Simulation summary

Formula  Symmetry  System  Functional  Remark  Electron effective mass m* [m_e]
La3Al3N2O6  Cm, no. 8  ε = +3% along [010], all other strain components zero  GGA-PBEsol  -  0.45
ordered In0.5Ga0.5S  P63mc, no. 186  -  r2SCAN+rVV10  -  0.20
Zn3InScO6  R3m, no. 160  same cell size and shape as Zn3InGaO6  DFT-LDA  -  0.26
Mg4SnGeSi2N8  P1, no. 1  ε = +2% along [001], all other strain components zero  GGA-PBEsol  -  0.28
ordered Mg0.5Zn0.5O  R3m, no. 160  -  PBEsol+D3(BJ)  -  0.24
GeP  -  2D slab, isotropic in-plane strain of -2.4%  GGA-PBEsol  -  0.29
ordered Ga0.5Al0.5As  Pmn21, no. 31  -  GGA-PBE  -  0.06
Li8SiGeO8  Amm2, no. 38  uniaxial [010] strain of +0.8%  GLLB-SC  -  0.72
rock-salt CsCl  Fm-3m  -  GGA-PBE  -  0.41
Ga3Al2BN6  Cm, no. 8  -  DFT-LDA  -  0.29
SrZnOTe  Cmcm, no. 63  -  GGA-PBE  -  0.18
ordered AlAs0.5Sb0.5  Pmn21, no. 31  ε = -4.5% along [010], all other strain components zero  GGA-PBEsol  -  0.32
ordered Ge0.5Si0.5O2  I41md, no. 109  uniaxial [110] strain of -0.5%  revPBE+D3(BJ)  -  0.34
GeSnS2Se2  -  2D slab, isotropic in-plane strain of +1.2%  GGA-PBEsol  doubtful: the gap is so narrow that the bands may be inverted  0.33
ordered Hf0.25Ti0.75O2  C2/m, no. 12  uniaxial [001] strain of -0.75%  GFN1-xTB (tight binding)  doubtful  1.30
ScBa2TaO6  Pmm2  -  r2SCAN+rVV10  -  0.50
monoclinic HfO2  P21/c  +2% biaxial strain in the (001) plane, other dimensions held  GGA-PBEsol  -  1.54
ScAlO3  Cm  -2.4% uniaxial strain along [100], other dimensions held  DFT-LDA  doubtful: the differences between the cells may be largely numerical noise or rounding  1.59
Al3Sb2As  I-4m2  -  GGA-PBE  -  0.10
ZnSnO2  P4mm, no. 99  -  r²SCAN  doubtful  0.32
t-ZrO2  -  -  r²SCAN  -  0.85
CaPbSn2O6  P4/mmm, no. 123  -  DFT-LDA  -  0.27
AsB3O6  C2  +2% uniaxial strain along [001]  r²SCAN  -  1.31
MgCdZn2S4  P3m1  -1.5% uniaxial strain along [11-20]  PBE+D3(BJ)+U  -  0.20